DFT results

At the hybrid DFT (HSE06) level, tetragonal CsTcO4 shows a lattice constant a of 6.093 Å, a lattice constant c of 14.21 Å, a density of 3.711 g/cm³, a mean distance to the nearest neighbour of 1.939 Å and a shortest distance between two atoms of 1.694 Å.

At the DFT (r2SCAN) level, TiRuRhZn in F-43m shows a lattice constant a of 6.051 Å, a density of 9.510 g/cm³, a mean distance to the nearest neighbour of 2.620 Å and a shortest distance between two atoms of 2.620 Å.

According to DFT (r2SCAN), a Mo_Nb center in TiNbCN in I4_1md, #109 (1 out of 8) has a lattice constant a of 4.353 Å, a lattice constant c of 8.767 Å, a mean distance from the doped site to its 6 nearest neighbours of 2.197 Å and a change in volume per atom of -0.602 %.

According to DFT (r2SCAN), a B_Ga center (next to 4 As) in Ga2Al4As5Sb in R3, #146 (1 out of 8) has a lattice constant a of 6.985 Å, a lattice constant c of 19.93 Å, a mean distance from the doped site to its 4 nearest neighbours of 2.183 Å and a change in volume per atom of -1.889 %.

According to DFT (r2SCAN), an Al_Ga center (12-fold site) in Zr3IrGa5 in P31m, #157 (1 out of 15) has a lattice constant a of 6.671 Å, a lattice constant c of 4.047 Å, a mean distance from the doped site to its 12 nearest neighbours of 2.883 Å and a change in volume per atom of 0.087 %.

At the DFT (r2SCAN) level, Ge7SSe2Te4 in Cm shows a lattice constant a of 7.713 Å, a lattice constant b of 4.070 Å and a lattice constant c of 23.42 Å.

At the DFT (r2SCAN) level, Sn3GeSi2 in Cm, #8 shows a lattice constant a of 14.09 Å, a lattice constant b of 4.281 Å and a lattice constant c of 12.13 Å.

According to DFT (r2SCAN), GaBiO4 in Cmmm has a lattice constant a of 6.566 Å, a lattice constant b of 6.696 Å, a lattice constant c of 3.227 Å, a density of 8.021 g/cm³, a mean distance to the nearest neighbour of 2.004 Å and a shortest distance between two atoms of 1.973 Å.

At the DFT (r2SCAN) level, Mn substituting for Hf in cubic Hf3N4 in I-43d (1 in 12) shows a lattice constant a of 6.705 Å, a mean distance from the doped site to its 8 nearest neighbours of 2.331 Å and a change in volume per atom of -0.102 %.

At the DFT (r2SCAN) level, Ti6Ga2N in P4/mmm, #123 shows a lattice constant a of 4.077 Å and a lattice constant c of 8.003 Å.

At the r2SCAN+rVV10 level, Pt2Te3 in C2/m, #12 shows a lattice constant a of 6.949 Å, a lattice constant b of 4.013 Å and a lattice constant c of 17.38 Å.

According to DFT (r2SCAN), a Pb_Bi center in K2ScBiTe4 in P2/m, #10 (1 out of 4) has a lattice constant a of 7.749 Å, a lattice constant b of 4.430 Å, a lattice constant c of 8.555 Å, a mean distance from the doped site to its 6 nearest neighbours of 3.174 Å and a change in volume per atom of 0.158 %.

At the DFT (r2SCAN) level, a Ni_Zn center in Ti2ZnN MAX phase (1 out of 8) shows a lattice constant a of 2.993 Å, a lattice constant c of 13.26 Å, a mean distance from the doped site to its 12 nearest neighbours of 2.860 Å and a change in volume per atom of -1.181 %.

According to DFT (r2SCAN), a Ga_Mg center in MgCuP in P6_3/mmc, #194 (1 out of 24) has a lattice constant a of 3.897 Å, a lattice constant c of 7.105 Å, a mean distance from the doped site to its 12 nearest neighbours of 2.928 Å and a change in volume per atom of 0.621 %.

At the r2SCAN+rVV10 level, a Ge_Se center (site 2 of 3) in ZrSe3 in P2_1/m, #11 (1 out of 24) shows a lattice constant a of 5.319 Å, a lattice constant b of 3.757 Å, a lattice constant c of 9.632 Å, a mean distance from the doped site to its nearest neighbour of 2.438 Å and a change in volume per atom of -1.922 %.

According to DFT (r2SCAN), an Ir_As center in Cu3AsS4 in P-43m, #215 (1 out of 4) has a lattice constant a of 5.246 Å, a mean distance from the doped site to its 4 nearest neighbours of 2.243 Å and a change in volume per atom of -0.765 %.

At the DFT (r2SCAN) level, Pd6AuSn12 in R-3, #148 shows a lattice constant a of 12.00 Å and a lattice constant c of 10.97 Å.

According to DFT (r2SCAN), Ga7P4Sb3 in Cm, #8 has a lattice constant a of 7.038 Å, a lattice constant b of 4.063 Å and a lattice constant c of 23.41 Å.

According to DFT-PBEsol, Ag5Au2 in C2/m, #12 (remark: doubtful: the k-mesh, or the interpolation on it, may be too coarse) has a lattice constant a of 4.983 Å and a lattice constant b of 2.850 Å.

At the DFT (r2SCAN) level, a Fe_V center (site 1 of 4) in ZrTi3V8 in P3m1, #156 (1 out of 24) shows a lattice constant a of 5.126 Å, a lattice constant c of 7.932 Å, a mean distance from the doped site to its 6 nearest neighbours of 2.396 Å and a change in volume per atom of -0.633 %.

At the DFT (r2SCAN) level, B substituting for C (next to 2 Hf and 4 Ta) in HfTa4C5 in I4/m (1 in 15) shows a lattice constant a of 7.116 Å, a lattice constant c of 4.502 Å, a mean distance from the doped site to its 6 nearest neighbours of 2.259 Å and a change in volume per atom of 0.577 %.

According to DFT (r2SCAN), an Y_La center (20-fold site) in La3Pt8Ni in R-3m, #166 (1 out of 12) has a lattice constant a of 5.448 Å, a lattice constant c of 26.34 Å, a mean distance from the doped site to its 20 nearest neighbours of 3.422 Å and a change in volume per atom of -0.370 %.

According to DFT (r2SCAN), Fr2KCdF6 in I4/m has a lattice constant a of 6.626 Å and a lattice constant c of 9.370 Å.

According to DFT (r2SCAN), a Sb_Te center (next to 1 Ag, 1 Cu and 2 In) in Ag3CuIn4Te8 in P-4, #81 (1 out of 16) has a lattice constant a of 6.400 Å, a lattice constant c of 12.90 Å, a mean distance from the doped site to its 4 nearest neighbours of 2.712 Å and a change in volume per atom of -0.300 %.